DFT results

formula	system	theory	remark	result
gaseous ZnEt(iPr)⁻	doublet, anion of: ethyl(isopropyl)zinc	ωB97X-D3(BJ)	more diffuse functions might bind the anion more; the ion is at best metastable	net Hirshfeld charge on the Zn atom 0.03 e; Hirshfeld charge of the ethyl ligand -0.51 e; Hirshfeld charge q(iPr) -0.52 e; Hirshfeld spin on Zn 0.61; Hirshfeld spin on the Et ligand 0.20; Hirshfeld spin population on the isopropyl ligand 0.18
gaseous ZnCl(NEtMe)⁻	doublet, anion of: chloro(ethylmethylamido)zinc	ωB97X-D3(BJ)	-	net Hirshfeld charge on the Zn atom 0.04 e; net Hirshfeld charge on the Cl atom -0.51 e; stockholder (Hirshfeld) charge on the ethyl(methyl)amido ligand -0.53 e; Hirshfeld spin on Zn 0.80; Hirshfeld spin on Cl 0.08; sum of Hirshfeld atomic spin populations over the ethylmethylamido ligand 0.12
gaseous ZnO	name: zinc monoxide	ωB97X-D3(BJ)	the neutral has a lower form	net Hirshfeld charge on the Zn atom 0.35 e; net Hirshfeld charge on the O atom -0.35 e
gaseous ZnMe(OEt)⁺	doublet, cation of: ethoxo(methyl)zinc	ωB97X-D3(BJ)	-	net Hirshfeld charge on the Zn atom 0.67 e; Hirshfeld charge on the CH₃ ligand -0.05 e; Hirshfeld charge on the ethoxy ligand 0.38 e; Hirshfeld spin on Zn 0.03; Hirshfeld spin population on CH₃ 0.00; ethoxy group spin population (Hirshfeld) 0.98
gaseous ZnHI	name: hydridoiodozinc	ωB97X-D3(BJ)	-	net Hirshfeld charge on the Zn atom 0.39 e; net Hirshfeld charge on the H atom -0.14 e; net Hirshfeld charge on the I atom -0.25 e
gaseous Zn(MeCp)⁻	singlet, rearranged, anion of: (methylcyclopentadienyl)zinc	ωB97X-D3(BJ)	-	net Hirshfeld charge on the Zn atom -0.19 e
gaseous ZnH(SMe)⁻	doublet, anion of: hydrido(methanethiolato)zinc	ωB97X-D3(BJ)	-	net Hirshfeld charge on the Zn atom -0.16 e; Hirshfeld charge on the terminal H atom bonded to the central Zn -0.26 e; Hirshfeld charge on the methanethiolato ligand -0.58 e; Hirshfeld spin on Zn 0.73; Hirshfeld spin population on the terminal H atom bonded to the central Zn 0.09; Hirshfeld spin population on the methanethiolato ligand 0.18
gaseous ZnEt(OtBu)⁻	doublet, anion of: (tert-butoxo)(ethyl)zinc	ωB97X-D3(BJ)	the ion is at best metastable	net Hirshfeld charge on the Zn atom 0.05 e; Hirshfeld charge of the ethyl ligand -0.43 e; Hirshfeld charge q(OtBu) -0.62 e; Hirshfeld spin on Zn 0.68; Hirshfeld spin on the Et ligand 0.15; sum of Hirshfeld atomic spin populations over the tert-butoxido ligand 0.17
gaseous Zn(OH)⁻	singlet, anion of: hydroxozinc	ωB97X-D3(BJ)	-	net Hirshfeld charge on the Zn atom -0.46 e; hydroxo ligand Hirshfeld charge q(OH) -0.54 e
gaseous ZnH(SH)⁺	doublet, cation of: hydrido(sulfanyl)zinc	ωB97X-D3(BJ)	-	net Hirshfeld charge on the Zn atom 0.60 e; Hirshfeld charge on the terminal H atom bonded to the central Zn -0.06 e; Hirshfeld partial charge of the hydrosulfido ligand 0.46 e; Hirshfeld spin on Zn 0.04; Hirshfeld spin population on the terminal H atom bonded to the central Zn -0.01; Hirshfeld spin population on the sulfanyl ligand 0.97
gaseous ZnMe(CH2SiMe3)	name: methyl(trimethylsilylmethyl)zinc	ωB97X-D3(BJ)	-	net Hirshfeld charge on the Zn atom 0.48 e; Hirshfeld charge on the CH₃ ligand -0.24 e; Hirshfeld charge on the trimethylsilylmethyl ligand -0.25 e
gaseous ZnH(OMe)	name: hydrido(methoxo)zinc	ωB97X-D3(BJ)	-	net Hirshfeld charge on the Zn atom 0.50 e; Hirshfeld charge on the terminal H atom bonded to the central Zn -0.14 e; q_Hirshfeld(OMe) -0.35 e
gaseous ZnCl(hmds)⁺	doublet, cation of: (bis(trimethylsilyl)amido)chlorozinc	ωB97X-D3(BJ)	-	net Hirshfeld charge on the Zn atom 0.63 e; net Hirshfeld charge on the Cl atom -0.22 e; Hirshfeld charge on the bis(trimethylsilyl)amido ligand 0.60 e; Hirshfeld spin on Zn 0.04; Hirshfeld spin on Cl 0.00; Hirshfeld spin population on the bis(trimethylsilyl)amido ligand 0.95
gaseous ZnHCl⁺	doublet, cation of: chlorohydridozinc	ωB97X-D3(BJ)	-	net Hirshfeld charge on the Zn atom 0.67 e; net Hirshfeld charge on the H atom -0.03 e; net Hirshfeld charge on the Cl atom 0.37 e; Hirshfeld spin on Zn 0.03; Hirshfeld spin on H 0.00; Hirshfeld spin on Cl 0.98
gaseous ZnEt(NEt2)⁺	doublet, cation of: (diethylamido)(ethyl)zinc	ωB97X-D3(BJ)	-	net Hirshfeld charge on the Zn atom 0.58 e; Hirshfeld charge of the ethyl ligand -0.08 e; Hirshfeld charge on the NEt2 ligand 0.50 e; Hirshfeld spin on Zn 0.04; Hirshfeld spin on the Et ligand -0.01; NEt2 Hirshfeld spin population 0.96
gaseous ZnEt(tBu)⁻	doublet, anion of: (tert-butyl)(ethyl)zinc	ωB97X-D3(BJ)	the ion is at best metastable	net Hirshfeld charge on the Zn atom 0.04 e; Hirshfeld charge of the ethyl ligand -0.49 e; t-butyl Hirshfeld charge -0.55 e; Hirshfeld spin on Zn 0.63; Hirshfeld spin on the Et ligand 0.18; Hirshfeld spin population on the tert-butyl ligand 0.19
gaseous ZnEt2(thf)	name: diethyl(tetrahydrofuran)zinc	ωB97X-D3(BJ)	-	net Hirshfeld charge on the Zn atom 0.43 e; Hirshfeld charge per ethyl ligand -0.28 e; Hirshfeld charge on the tetrahydrofuran ligand 0.13 e
gaseous ZnH(SMe)	name: hydrido(methanethiolato)zinc	ωB97X-D3(BJ)	-	net Hirshfeld charge on the Zn atom 0.41 e; Hirshfeld charge on the terminal H atom bonded to the central Zn -0.16 e; Hirshfeld charge on the methanethiolato ligand -0.25 e